Simulation summary

r2SCAN gives Zr2NiAl8 in P4/mmm a lattice constant a of 4.102 Å and a lattice constant c of 10.75 Å.
LDA predicts that the (010) facet of Ca3Al2Si2 in Immm, no. 71 (film 8.9 angstroms in thickness) (remark: doubtful) has a density of states within about 0.2 eV of the Fermi level of 0.562 states/eV per atom.
r2SCAN gives BaH2Cu3V2O10 in C2/m (remark: not the ground state) a calculated widest gap near the Fermi level of 0.894 eV and a calculated gap between filled and empty levels of 0.623 eV.
PET-OMAD-S (machine-learned potential) predicts that RhPdGa in I4mm, no. 107 has a lowest optical phonon at the zone centre (negative if imaginary) of 122.7 cm⁻¹.
MS-PBEl gives Sc3Pd2Al2Ga2 in Pm, no. 6 (remark: doubtful: it includes the strain energy of another functional's geometry) an energy of mixing from Sc3Pd2Ga4 and Sc3Pd2Al4 in the P-6 structure of -31.17 meV/atom.
HSE06 predicts that ZnInF5 in C2/c, no. 15 has a calculated widest gap near the Fermi level of 5.556 eV and a calculated gap between filled and empty levels of 5.556 eV.
HSE06 predicts that an Au dopant on a Si site in Nb3Si2 in P4/mbm, no. 127 (1 out of 12) has a density of states within about 0.4 eV of the Fermi level of 0.384 states/eV per atom.
MACE-MPA-0 (machine-learned potential) predicts that Zr3Co3Zn2Hg in Amm2, no. 38 has a volume of 16.3 Å³/atom.